Relaxed structures from a DFT study of an O vacancy near the interface of amorphous Al2O3 on ZnO(11-20)

They can include metastable forms and reference structures, such as a clean host or a free molecule. Learned potentials proposed many of the starting structures, and made any amorphous part.

A periodic cell (Al50O138Zn64, charge +1, net moment 1 μB), relaxed in r2SCAN:
252
Lattice="11.2082 0 0 0 10.4233 0 0 0 24.4161" pbc="T T T"
Zn 7.526 2.405 0.273
O 7.629 4.755 0.411
O 3.898 7.101 0.52
O 9.698 1.862 0.605
Zn 3.788 5.109 0.646
O 7.542 10.083 0.561
Zn 9.536 10.349 0.588
Zn 1.91 7.801 0.697
O 1.937 9.718 0.716
O 1.863 4.609 0.833
O 9.467 7.288 0.802
O 3.782 1.985 0.86
Zn 1.909 2.592 0.885
Zn 7.641 8.001 0.882
Zn 3.68 10.399 0.93
Zn 9.394 5.304 1.056
O 6.759 2.097 2.105
Zn 6.682 5.196 2.104
O 4.799 4.618 2.245
Zn 6.694 0.121 2.297
Zn 10.393 2.536 2.302
O 6.684 7.176 2.332
Zn 4.817 7.769 2.255
O 4.87 9.762 2.302
O 10.363 9.794 2.282
Zn 1.041 10.359 2.308
O 1.053 1.916 2.436
Zn 4.892 2.654 2.378
O 10.428 4.531 2.44
O 1.108 7.183 2.397
Zn 10.478 7.851 2.425
Zn 1.054 5.238 2.532
Zn 7.632 2.631 3.822
O 7.591 4.604 3.791
O 7.612 9.789 3.848
O 3.944 1.947 3.927
O 9.473 1.959 3.922
Zn 3.929 5.204 3.934
O 3.92 7.178 3.894
O 2.043 9.787 3.927
Zn 3.915 10.387 3.946
Zn 9.48 10.411 3.935
Zn 2.067 2.554 3.998
O 2.079 4.533 4.008
Zn 9.453 5.19 4.044
O 9.486 7.164 3.965
Zn 2.064 7.823 3.998
Zn 7.616 7.805 3.955
O 6.731 1.963 5.454
Zn 10.451 2.565 5.521
O 4.854 4.561 5.541
Zn 6.718 5.184 5.476
Zn 4.85 7.784 5.543
O 4.862 9.759 5.535
O 10.448 9.758 5.518
Zn 6.721 10.405 5.505
O 1.106 1.939 5.586
Zn 4.866 2.585 5.553
O 10.459 4.543 5.582
Zn 1.118 5.176 5.612
O 1.118 7.153 5.59
O 6.714 7.158 5.567
Zn 10.457 7.783 5.569
Zn 1.106 10.388 5.551
O 9.524 1.925 7.14
Zn 7.665 2.566 7.084
O 7.658 4.545 7.095
O 2.064 9.752 7.148
O 7.67 9.753 7.101
Zn 3.927 10.387 7.147
O 3.934 1.943 7.159
Zn 2.069 2.572 7.17
O 2.074 4.545 7.204
Zn 3.937 5.181 7.174
Zn 9.525 5.162 7.2
O 9.527 7.138 7.181
O 3.939 7.159 7.181
Zn 2.07 7.78 7.198
Zn 7.662 7.779 7.176
Zn 9.535 10.373 7.152
O 6.752 1.939 8.728
Zn 10.484 2.548 8.717
Zn 4.895 2.589 8.743
Zn 6.734 5.183 8.707
Zn 6.744 10.382 8.712
O 1.144 1.939 8.803
O 10.489 4.523 8.802
O 4.87 4.564 8.808
Zn 1.145 5.171 8.813
O 6.757 7.156 8.832
Zn 4.89 7.79 8.784
Zn 10.499 7.763 8.75
O 10.489 9.736 8.77
O 4.88 9.765 8.755
Zn 1.142 10.383 8.758
O 1.161 7.151 8.854
O 9.531 1.884 10.341
Zn 2.151 2.621 10.325
Zn 7.682 2.593 10.304
O 7.679 4.565 10.316
O 2.105 9.736 10.339
O 7.696 9.722 10.303
Zn 3.955 10.418 10.35
O 4.007 1.986 10.396
O 2.087 4.594 10.437
Zn 9.561 5.108 10.418
Zn 3.976 5.184 10.443
O 9.565 7.101 10.386
Zn 2.186 7.77 10.398
Zn 7.694 7.76 10.431
Zn 9.554 10.326 10.38
O 4.05 7.167 10.469
Zn 10.58 2.443 11.837
Zn 10.577 7.724 11.875
Zn 6.798 10.349 11.942
O 1.234 1.855 11.98
O 6.798 1.946 12.019
O 10.555 4.399 12.038
Zn 6.865 5.2 12.002
O 4.938 9.792 11.955
Zn 1.267 10.286 12.024
Zn 4.889 2.603 12.055
O 4.982 4.623 12.122
Zn 4.974 7.787 12.114
O 10.556 9.713 12.053
Zn 1.195 5.157 12.159
O 1.249 7.198 12.187
O 6.899 7.188 12.309
O 8.059 4.216 13.143
O 2.557 4.204 13.203
O 2.64 9.479 13.209
O 8.032 9.545 13.179
O 3.68 1.661 13.328
O 9.449 6.63 13.344
O 9.354 1.64 13.404
Al 2.131 2.501 13.402
Al 7.77 2.518 13.406
O 3.78 6.856 13.438
Al 4.137 10.382 13.519
Al 9.731 4.852 13.608
Al 4.017 5.084 13.626
Al 2.282 7.81 13.562
Al 8.045 7.803 13.615
Al 9.678 10.157 13.635
O 0.764 2.933 14.43
O 0.25 5.519 14.374
O 11.097 0.388 14.569
O 9.818 8.609 14.57
O 5.433 10.033 14.58
Al 10.848 7.146 14.726
O 6.881 1.991 14.836
Al 10.504 2.085 14.818
O 4.841 4.114 14.857
O 1.161 8.15 14.929
O 9.592 3.768 15.051
O 7.56 7.59 15.354
Al 6.75 0.263 15.452
Al 1.251 4.403 15.493
O 2.776 5.525 15.647
Al 0.948 9.866 15.627
O 2.373 0.36 15.804
O 8.515 10.298 15.788
Al 6.114 3.201 15.913
O 6.781 4.903 16.225
Al 8.973 8.423 16.188
Al 3.738 4.072 16.298
O 2.283 3.111 16.394
Al 6.455 6.641 16.367
O 10.152 7.007 16.367
O 4.979 7.634 16.421
O 10.202 1.998 16.596
Al 9.853 3.727 16.788
Al 3.107 1.46 16.95
O 4.634 2.554 16.853
O 0.153 4.657 17.009
Al 3.449 6.684 17.005
Al 9.532 0.47 17.13
O 6.315 0.057 17.157
O 11.012 9.809 17.156
O 7.198 2.789 17.369
O 4.365 5.222 17.579
Al 0.006 6.343 17.576
O 1.686 6.866 17.611
Al 5.005 9.043 17.7
Al 7.222 4.612 17.944
O 8.806 8.764 17.936
O 3.901 10.383 17.894
O 7.085 6.539 18.057
O 9.016 4.506 18.164
Al 6.996 1.282 18.261
O 3.794 7.798 18.51
O 8.723 0.911 18.632
O 2.17 1.435 18.634
Al 10.909 9.072 18.815
Al 7.582 7.995 18.939
O 2.541 4.197 19.103
Al 4.365 4.453 19.143
O 10.701 7.28 19.053
Al 2.207 7.544 19.16
O 6.129 9 19.19
O 10.855 2.669 19.313
Al 1.42 2.838 19.261
O 6.135 4.101 19.317
O 1.494 9.15 19.305
Al 2.822 10.337 19.252
Al 9.696 3.961 19.711
O 6.271 1.412 19.974
Al 9.731 1.382 20.137
O 10.338 10.068 20.197
O 8.565 2.792 20.351
O 1.937 6.487 20.494
O 8.177 7.571 20.545
Al 5.723 10.164 20.479
Al 6.882 3.081 20.63
Al 9.87 6.902 20.643
O 3.915 10.142 20.698
O 10.065 5.205 20.781
Al 2.341 4.721 20.898
O 4.142 4.66 20.889
O 1.622 3.022 21.023
O 10.994 7.78 21.748
O 6.676 9.542 21.836
O 6.83 4.403 21.865
Al 10.864 9.976 21.942
O 1.379 0.028 22.028
O 10.432 1.414 21.954
Al 5.23 5.037 22.196
O 5.439 6.781 22.174
Al 1.49 7.026 22.187
Al 7.134 7.666 22.152
Al 1.508 1.829 22.29
Al 3.11 10.007 22.367
O 1.883 5.248 22.526
O 2.854 8.145 22.577
O 3.229 1.474 22.715
O 8.586 6.619 22.807
O 8.45 2.948 23.031
Al 8.276 4.728 23.098
Al 10.129 2.591 23.431
Al 4.556 7.836 23.428
O 10.028 9.348 23.394
O 4.59 4.078 23.544
Al 10.125 7.544 23.527
O 6.026 1.454 23.558
O 0.796 2.749 23.635
O 4.499 9.683 23.558
Al 6.336 10.077 23.576
Al 4.484 2.292 23.663
O 10.236 4.543 23.736
Al 0.794 4.848 23.829
O 6.427 8.159 23.82
O 0.589 6.815 23.885

A periodic cell (Al50O138Zn64), relaxed in r2SCAN:
252
Lattice="11.2082 0 0 0 10.4233 0 0 0 24.4161" pbc="T T T"
Zn 7.523 2.413 0.273
O 7.621 4.769 0.402
O 3.892 7.109 0.513
O 9.69 1.871 0.601
O 7.533 10.1 0.554
Zn 9.528 10.359 0.594
Zn 3.781 5.117 0.652
Zn 1.91 7.812 0.708
O 1.927 9.731 0.692
O 1.855 4.62 0.83
O 9.457 7.301 0.8
O 3.779 1.993 0.855
Zn 1.907 2.606 0.892
Zn 7.633 8.022 0.896
Zn 3.668 10.408 0.941
Zn 9.378 5.318 1.068
O 6.754 2.104 2.095
Zn 6.676 5.198 2.11
O 4.793 4.621 2.241
Zn 6.687 0.131 2.304
Zn 10.388 2.54 2.306
O 6.678 7.178 2.329
Zn 4.812 7.772 2.264
O 4.866 9.764 2.296
O 10.358 9.798 2.276
Zn 1.038 10.361 2.304
O 1.047 1.918 2.431
Zn 4.888 2.658 2.384
O 10.423 4.534 2.433
O 1.102 7.188 2.393
Zn 10.472 7.856 2.434
Zn 1.047 5.243 2.54
Zn 7.625 2.629 3.824
O 7.587 4.602 3.786
O 7.608 9.785 3.842
O 3.937 1.943 3.923
O 9.466 1.957 3.918
Zn 3.925 5.201 3.939
O 3.913 7.175 3.893
O 2.039 9.785 3.917
Zn 9.476 10.409 3.938
Zn 2.061 2.55 4.002
O 2.074 4.528 4.006
Zn 9.449 5.186 4.049
O 9.479 7.16 3.962
Zn 2.058 7.821 4.005
Zn 7.609 7.802 3.961
Zn 3.912 10.384 3.952
O 6.725 1.955 5.451
Zn 10.444 2.557 5.524
O 4.851 4.553 5.541
Zn 6.715 5.177 5.48
Zn 4.843 7.776 5.549
O 4.859 9.751 5.535
O 10.445 9.751 5.515
Zn 1.104 10.38 5.55
Zn 6.719 10.398 5.506
O 1.099 1.931 5.585
Zn 4.86 2.577 5.555
O 10.457 4.534 5.581
Zn 1.116 5.168 5.616
O 1.112 7.146 5.59
O 6.708 7.151 5.567
Zn 10.451 7.776 5.572
O 9.517 1.916 7.141
Zn 7.658 2.558 7.083
O 7.655 4.537 7.099
O 2.061 9.744 7.149
O 7.667 9.745 7.103
Zn 3.925 10.379 7.148
O 3.929 1.935 7.161
Zn 2.063 2.563 7.17
O 2.072 4.537 7.209
Zn 3.935 5.173 7.176
Zn 9.523 5.154 7.201
O 9.521 7.13 7.184
O 3.933 7.151 7.187
Zn 2.063 7.771 7.199
Zn 7.655 7.771 7.177
Zn 9.533 10.364 7.151
O 6.745 1.932 8.732
Zn 10.478 2.543 8.713
Zn 4.889 2.584 8.741
Zn 6.732 5.179 8.707
Zn 10.494 7.757 8.749
Zn 6.741 10.376 8.71
O 1.137 1.933 8.808
O 10.487 4.517 8.809
O 4.866 4.559 8.815
Zn 1.143 5.167 8.814
O 6.751 7.151 8.838
Zn 4.885 7.785 8.785
O 10.486 9.73 8.774
O 4.876 9.759 8.762
Zn 1.139 10.377 8.756
O 1.156 7.147 8.862
O 9.524 1.885 10.347
Zn 2.147 2.621 10.318
Zn 7.675 2.595 10.3
O 7.674 4.566 10.326
O 2.099 9.737 10.349
O 7.691 9.721 10.313
Zn 3.951 10.418 10.349
O 4.001 1.984 10.402
O 2.083 4.594 10.448
Zn 9.556 5.109 10.415
Zn 3.972 5.188 10.439
O 9.559 7.101 10.396
Zn 2.182 7.771 10.396
Zn 7.69 7.759 10.429
Zn 9.55 10.329 10.374
O 4.046 7.169 10.482
Zn 10.577 2.456 11.829
Zn 10.578 7.736 11.868
Zn 6.794 10.356 11.938
O 1.228 1.865 11.99
O 6.792 1.952 12.026
Zn 4.885 2.608 12.049
Zn 6.86 5.211 12.001
O 4.931 9.802 11.97
Zn 1.26 10.296 12.023
O 10.547 4.407 12.053
O 4.976 4.628 12.131
Zn 4.971 7.794 12.117
O 10.545 9.722 12.066
Zn 1.19 5.166 12.154
O 1.244 7.206 12.204
O 6.893 7.196 12.331
O 2.545 4.223 13.228
O 8.046 4.228 13.161
O 2.628 9.495 13.228
O 8.012 9.565 13.209
O 3.675 1.676 13.343
O 9.345 1.652 13.416
Al 2.126 2.516 13.406
Al 7.761 2.528 13.409
O 9.442 6.642 13.367
O 3.775 6.867 13.456
Al 4.129 10.394 13.524
Al 9.721 4.864 13.616
Al 4.016 5.094 13.624
Al 2.277 7.821 13.571
Al 8.037 7.817 13.627
Al 9.67 10.17 13.638
O 0.762 2.941 14.444
O 0.24 5.529 14.392
O 11.085 0.4 14.581
O 9.811 8.626 14.584
O 5.409 10.046 14.606
Al 10.836 7.157 14.729
O 6.872 2 14.843
Al 10.498 2.098 14.822
O 4.831 4.131 14.87
O 1.153 8.159 14.94
O 9.586 3.78 15.06
O 7.554 7.606 15.372
Al 6.743 0.27 15.454
Al 1.248 4.416 15.496
Al 0.938 9.873 15.631
O 2.764 5.539 15.671
O 2.358 0.369 15.826
O 8.505 10.311 15.809
Al 6.105 3.212 15.916
O 6.775 4.913 16.233
Al 8.97 8.439 16.2
Al 3.73 4.088 16.31
O 2.277 3.124 16.409
Al 6.449 6.651 16.376
O 10.145 7.02 16.376
O 4.973 7.645 16.433
O 10.202 2.015 16.604
Al 9.851 3.742 16.794
O 4.628 2.569 16.865
Al 3.098 1.474 16.959
O 0.15 4.668 17.022
Al 3.441 6.698 17.016
Al 9.531 0.49 17.133
O 6.308 0.067 17.165
O 11 9.818 17.163
O 7.19 2.798 17.374
O 4.363 5.238 17.591
Al 0 6.354 17.582
O 1.677 6.881 17.621
Al 4.998 9.059 17.703
O 3.896 10.399 17.905
Al 7.215 4.618 17.951
O 8.806 8.767 17.953
O 7.076 6.546 18.067
O 9.009 4.515 18.169
Al 6.991 1.292 18.266
O 3.782 7.817 18.517
O 8.718 0.922 18.635
O 2.162 1.446 18.644
Al 10.886 9.076 18.818
Al 7.573 8.001 18.946
O 2.538 4.207 19.108
O 10.693 7.284 19.063
Al 4.361 4.462 19.15
Al 2.195 7.56 19.168
O 6.121 9.008 19.194
O 10.849 2.679 19.316
Al 1.413 2.851 19.264
O 6.13 4.104 19.324
O 1.478 9.164 19.308
Al 2.811 10.346 19.258
Al 9.69 3.97 19.714
O 6.267 1.419 19.978
Al 9.726 1.391 20.143
O 10.325 10.075 20.201
O 8.559 2.8 20.35
O 1.931 6.496 20.497
O 8.169 7.58 20.548
Al 5.715 10.173 20.484
Al 6.878 3.087 20.643
Al 9.861 6.91 20.657
O 3.908 10.151 20.702
O 10.062 5.212 20.783
Al 2.337 4.732 20.903
O 4.137 4.674 20.893
O 1.615 3.034 21.025
O 10.992 7.797 21.746
O 6.673 9.551 21.834
O 6.828 4.418 21.865
Al 10.859 9.981 21.943
O 1.372 0.039 22.023
O 10.427 1.424 21.952
Al 5.228 5.048 22.202
O 5.436 6.793 22.172
Al 1.484 7.037 22.193
Al 7.131 7.677 22.158
Al 1.5 1.84 22.292
Al 3.102 10.017 22.375
O 1.873 5.258 22.528
O 2.85 8.155 22.571
O 3.222 1.484 22.711
O 8.591 6.63 22.798
O 8.444 2.956 23.023
Al 8.279 4.738 23.102
Al 10.123 2.602 23.432
Al 4.553 7.847 23.429
O 10.018 9.36 23.392
O 6.021 1.467 23.535
O 4.583 4.086 23.541
Al 10.119 7.557 23.534
O 0.788 2.76 23.633
O 4.496 9.692 23.555
Al 6.329 10.089 23.575
Al 4.478 2.301 23.661
O 10.226 4.553 23.732
Al 0.783 4.86 23.834
O 6.425 8.169 23.819
O 0.581 6.827 23.882

A periodic cell (Al50O138Zn64, charge +2), relaxed in HSE06:
252
Lattice="11.2082 0 0 0 10.4233 0 0 0 24.4161" pbc="T T T"
Zn 7.562 2.066 0.273
O 7.553 10.384 0.45
O 7.578 5.161 0.473
O 3.916 7.136 0.516
O 9.804 1.813 0.566
Zn 3.817 5.139 0.648
Zn 9.539 10.269 0.576
O 9.524 7.248 0.747
Zn 7.552 7.3 0.663
Zn 1.92 7.836 0.72
O 3.802 2.019 0.811
Zn 1.9 2.579 0.829
O 1.895 4.596 0.793
O 1.964 9.746 0.756
Zn 3.705 0.016 0.912
Zn 9.498 5.243 0.992
O 6.752 2.082 2.141
Zn 6.721 0.051 2.259
Zn 10.411 2.492 2.298
O 4.765 4.593 2.267
Zn 6.636 5.137 2.26
Zn 4.818 7.793 2.268
O 4.869 9.78 2.304
O 10.363 9.773 2.286
Zn 1.041 10.361 2.331
O 1.085 1.921 2.412
Zn 4.882 2.622 2.372
O 10.434 4.496 2.44
O 6.652 7.142 2.366
O 1.103 7.17 2.409
Zn 10.463 7.826 2.401
Zn 1.068 5.221 2.495
O 3.935 1.94 3.933
O 9.493 1.935 3.925
Zn 7.639 2.576 3.851
O 7.608 4.557 3.856
O 3.907 7.178 3.897
Zn 7.619 7.799 3.938
O 7.61 9.784 3.853
Zn 9.485 10.383 3.949
Zn 2.059 2.551 4.002
O 2.052 4.532 4.01
Zn 3.899 5.202 3.952
Zn 9.468 5.171 4.044
O 9.488 7.147 3.958
Zn 2.045 7.813 4.011
O 2.031 9.781 3.956
Zn 3.906 10.38 3.957
O 6.726 1.941 5.484
Zn 10.444 2.548 5.55
O 4.842 4.552 5.544
Zn 6.708 5.175 5.518
Zn 4.846 7.772 5.548
O 4.849 9.749 5.545
O 10.431 9.745 5.548
Zn 6.714 10.382 5.525
O 1.104 1.931 5.593
Zn 4.861 2.57 5.562
O 10.445 4.529 5.598
Zn 1.103 5.164 5.629
O 1.105 7.143 5.604
O 6.715 7.152 5.561
Zn 10.442 7.766 5.584
Zn 1.093 10.377 5.583
Zn 7.658 2.542 7.124
O 7.647 4.524 7.117
O 7.651 9.739 7.128
O 3.925 1.931 7.162
O 9.521 1.91 7.166
Zn 2.056 2.554 7.199
O 2.051 4.532 7.223
Zn 9.515 5.144 7.229
Zn 3.913 5.164 7.184
O 3.922 7.143 7.171
O 9.518 7.125 7.195
Zn 2.051 7.764 7.225
Zn 7.65 7.762 7.189
O 2.043 9.741 7.181
Zn 3.912 10.371 7.167
Zn 9.519 10.354 7.202
Zn 6.714 5.154 8.731
O 1.134 1.924 8.823
O 6.742 1.91 8.756
Zn 10.464 2.518 8.777
Zn 4.883 2.557 8.766
O 4.846 4.537 8.804
O 10.462 4.497 8.827
O 6.732 7.132 8.83
Zn 10.475 7.748 8.796
Zn 4.863 7.768 8.79
O 4.858 9.744 8.77
O 10.457 9.724 8.822
Zn 6.733 10.349 8.766
Zn 1.112 10.364 8.803
Zn 1.117 5.141 8.851
O 1.137 7.125 8.861
O 7.663 4.509 10.308
O 9.541 1.838 10.392
O 3.977 1.95 10.394
Zn 7.688 2.531 10.351
Zn 2.114 2.573 10.391
Zn 3.925 5.153 10.431
O 3.967 7.134 10.428
O 9.561 7.089 10.407
Zn 7.691 7.722 10.438
O 2.056 9.72 10.387
O 7.679 9.688 10.351
Zn 3.912 10.383 10.372
O 2.048 4.556 10.478
Zn 9.536 5.098 10.461
Zn 2.099 7.753 10.45
Zn 9.553 10.267 10.499
Zn 10.552 2.405 11.938
O 1.226 1.823 12.034
O 6.784 1.866 12.046
Zn 6.802 5.121 11.981
O 4.911 9.766 11.961
Zn 6.803 10.259 12.036
Zn 4.877 2.526 12.062
O 10.534 4.378 12.06
O 4.906 4.547 12.095
Zn 10.472 7.649 12.055
Zn 4.876 7.768 12.066
Zn 1.195 10.245 12.097
Zn 1.162 5.141 12.206
O 6.741 7.109 12.233
O 1.223 7.189 12.244
O 10.511 9.639 12.17
O 8.01 4.163 13.103
O 9.229 6.557 13.187
O 8.055 9.332 13.201
O 2.628 9.455 13.238
O 3.662 1.642 13.347
O 2.481 4.193 13.338
O 9.307 1.562 13.419
Al 7.76 2.485 13.421
O 3.759 6.813 13.413
Al 2.102 2.456 13.495
Al 4.122 10.365 13.53
Al 9.661 4.876 13.592
Al 3.998 5.051 13.599
Al 7.87 7.617 13.557
Al 2.293 7.785 13.593
Al 9.618 9.998 13.842
O 0.658 2.887 14.414
O 0.211 5.561 14.379
O 5.474 10.049 14.531
O 11.11 0.329 14.583
O 6.837 2.022 14.845
Al 10.422 2.006 14.818
O 9.993 8.407 14.752
O 4.861 4.179 14.858
O 9.536 3.75 14.992
Al 11.138 7.104 15.138
O 1.367 8.153 15.11
O 7.562 7.424 15.33
Al 6.797 0.282 15.388
Al 1.262 4.367 15.401
O 8.563 10.319 15.566
O 2.74 5.597 15.677
Al 1.014 9.912 15.651
O 2.448 0.39 15.802
Al 6.115 3.235 15.936
O 2.395 3.103 16.14
O 6.789 4.901 16.244
Al 9.003 8.061 16.214
Al 3.755 4.188 16.284
Al 6.373 6.611 16.389
O 4.992 7.715 16.358
O 10.038 1.929 16.572
O 10.264 6.817 16.642
Al 9.869 3.697 16.691
Al 3.153 1.566 16.898
O 0.235 4.489 16.936
O 4.654 2.714 16.958
Al 3.422 6.771 16.979
O 6.393 0.099 17.093
Al 9.423 0.318 17.105
O 11.075 9.905 17.18
O 7.22 2.799 17.387
O 4.432 5.365 17.539
Al 5.03 9.153 17.612
O 1.711 6.836 17.745
O 8.676 8.852 17.747
O 4.026 0.142 17.881
Al 7.279 4.619 17.926
Al 0.101 6.056 17.991
O 7.115 6.58 18.04
O 9.06 4.497 18.077
Al 6.991 1.308 18.252
O 3.825 7.965 18.393
O 2.2 1.571 18.54
O 8.689 0.845 18.708
Al 0.02 9.247 18.779
O 2.608 4.221 18.947
Al 7.531 8.083 18.855
Al 1.351 2.97 19.131
Al 4.392 4.475 19.053
O 10.774 7.571 19.059
Al 2.945 0.129 19.218
Al 2.325 7.677 19.16
O 6.123 9.114 19.152
O 10.848 2.404 19.266
O 6.172 4.183 19.293
O 1.678 9.323 19.331
Al 9.952 3.931 19.484
O 0.079 5.008 19.544
O 6.359 1.499 19.992
Al 9.618 1.444 20.15
O 10.325 9.793 20.337
O 8.676 3.063 20.369
O 2.123 6.673 20.513
O 8.154 7.759 20.501
Al 9.903 7.898 20.516
Al 5.753 10.256 20.47
Al 6.933 3.199 20.58
Al 2.238 4.841 20.69
O 3.956 10.274 20.694
O 4.089 4.73 20.787
O 1.625 3.087 20.897
O 10.97 7.503 21.808
O 6.658 9.578 21.823
O 10.168 1.432 21.931
O 6.743 4.436 21.873
O 1.368 0.207 22.028
Al 5.124 5.099 22.114
Al 7.086 7.737 22.138
Al 10.864 10.217 22.063
Al 1.664 1.996 22.217
O 5.412 6.843 22.193
Al 1.533 7.046 22.177
Al 3.119 10.092 22.346
O 1.843 5.26 22.398
O 2.833 8.251 22.594
O 3.299 1.555 22.665
O 8.451 6.626 22.792
O 8.394 3.102 23.236
Al 8.014 4.819 23.171
O 6.01 1.505 23.433
Al 4.532 7.909 23.433
O 10.106 9.299 23.356
Al 10.11 2.692 23.451
O 0.803 2.762 23.544
O 4.564 4.154 23.508
Al 10.185 7.469 23.49
O 4.5 9.745 23.548
Al 6.332 10.134 23.548
Al 4.521 2.371 23.629
O 10.322 4.591 23.7
Al 0.867 4.894 23.783
O 6.44 8.249 23.845
O 0.694 6.826 23.917
